Computed values

compound & symmetry & functional & result \\
\hline
CaPuO$_{2}$I & P2$_{1}$/m, no. 11 & r²SCAN+U & 6d-projected electron count per Pu site in the occupied bands 1.4; VBM-referenced center of mass of the occupied Pu 6d partial DOS -4.16 eV; 5f-projected electron count per Pu site in the occupied bands 5.2; VBM-referenced center of mass of the occupied Pu 5f partial DOS -0.76 eV; 2p-projected electron count per O site in the occupied bands 5.0; VBM-referenced center of mass of the occupied O 2p partial DOS -3.63 eV \\
Cs2TiSe2S & P-1 & r²SCAN+rVV10 & 3p-projected electron count per S site in the occupied bands 4.8; VBM-referenced center of mass of the occupied S 3p partial DOS -2.32 eV \\
Ba$_{5}$Al$_{5}$Si & P$\bar{6}$m2, no. 187 & r²SCAN & 5p-projected electron count per Ba site in the occupied bands 6.0; E$_{F}$-referenced center of mass of the occupied Ba 5p partial DOS -14.01 eV; 3p-projected electron count per Al site in the occupied bands 2.6; E$_{F}$-referenced center of mass of the occupied Al 3p partial DOS -2.15 eV; 3p-projected electron count per Si site in the occupied bands 4.1; E$_{F}$-referenced center of mass of the occupied Si 3p partial DOS -0.77 eV \\
InGeMoO$_{6}$ & P4$_{2}$nm, no. 102 & r²SCAN+U & 4p-projected electron count per Ge site in the occupied bands 0.9; VBM-referenced center of mass of the occupied Ge 4p partial DOS -5.18 eV; 4d-projected electron count per Mo site in the occupied bands 3.5; VBM-referenced center of mass of the occupied Mo 4d partial DOS -3.98 eV; 2p-projected electron count per O site in the occupied bands 4.9; VBM-referenced center of mass of the occupied O 2p partial DOS -3.13 eV \\
TlEuPS$_{4}$ & Pnma, no. 62 & r²SCAN+rVV10 & 6s-projected electron count per Tl site in the occupied bands 1.9; VBM-referenced center of mass of the occupied Tl 6s partial DOS -5.71 eV; 6p-projected electron count per Tl site in the occupied bands 0.8; 5d-projected electron count per Eu site in the occupied bands 1.2; 4f-projected electron count per Eu site in the occupied bands 6.9; VBM-referenced center of mass of the occupied Eu 4f partial DOS -0.05 eV \\
Sc$_{2}$ZrGaO & P4/mmm, no. 123 & r²SCAN & 3d-projected electron count per Sc site in the occupied bands 1.8; E$_{F}$-referenced center of mass of the occupied Sc 3d partial DOS -2.28 eV; 4d-projected electron count per Zr site in the occupied bands 3.1; E$_{F}$-referenced center of mass of the occupied Zr 4d partial DOS -2.03 eV; 4s-projected electron count per Ga site in the occupied bands 1.2; E$_{F}$-referenced center of mass of the occupied Ga 4s partial DOS -6.95 eV \\
TiPtAl & P$\bar{6}$2m, no. 189 & r²SCAN & 3d-projected electron count per Ti site in the occupied bands 2.8; E$_{F}$-referenced center of mass of the occupied Ti 3d partial DOS -2.36 eV; 5d-projected electron count per Pt site in the occupied bands 8.9; E$_{F}$-referenced center of mass of the occupied Pt 5d partial DOS -4.58 eV; 3p-projected electron count per Al site in the occupied bands 2.5; E$_{F}$-referenced center of mass of the occupied Al 3p partial DOS -3.69 eV \\
Y$_{5}$ScCu$_{6}$ & Immm, no. 71 & r²SCAN & 4d-projected electron count per Y site in the occupied bands 2.3; E$_{F}$-referenced center of mass of the occupied Y 4d partial DOS -1.98 eV; 3d-projected electron count per Sc site in the occupied bands 1.8; E$_{F}$-referenced center of mass of the occupied Sc 3d partial DOS -1.79 eV; 3d-projected electron count per Cu site in the occupied bands 9.7; E$_{F}$-referenced center of mass of the occupied Cu 3d partial DOS -3.19 eV \\
Cu$_{2}$Sn$_{3}$ & R$\bar{3}$c, no. 167 & r²SCAN & 3d-projected electron count per Cu site in the occupied bands 9.7; E$_{F}$-referenced center of mass of the occupied Cu 3d partial DOS -3.70 eV; 5s-projected electron count per Sn site in the occupied bands 1.6; E$_{F}$-referenced center of mass of the occupied Sn 5s partial DOS -6.99 eV; 5p-projected electron count per Sn site in the occupied bands 2.6; E$_{F}$-referenced center of mass of the occupied Sn 5p partial DOS -3.04 eV \\
Na$_{3}$AuS$_{2}$ & R$\bar{3}$c, no. 167 & r²SCAN & 5d-projected electron count per Au site in the occupied bands 9.5; VBM-referenced center of mass of the occupied Au 5d partial DOS -3.34 eV; 3p-projected electron count per S site in the occupied bands 5.1; VBM-referenced center of mass of the occupied S 3p partial DOS -1.60 eV \\
Sc$_{2}$Ni$_{2}$Sn & P4/mbm, no. 127 & r²SCAN & 5p-projected electron count per Sn site in the occupied bands 3.2; E$_{F}$-referenced center of mass of the occupied Sn 5p partial DOS -3.17 eV \\
NiZn2Al & Pmmn & r²SCAN & 3d-projected electron count per Ni site in the occupied bands 9.0; E$_{F}$-referenced center of mass of the occupied Ni 3d partial DOS -2.14 eV; 3d-projected electron count per Zn site in the occupied bands 9.9; E$_{F}$-referenced center of mass of the occupied Zn 3d partial DOS -8.07 eV; 3p-projected electron count per Al site in the occupied bands 3.1; E$_{F}$-referenced center of mass of the occupied Al 3p partial DOS -4.48 eV \\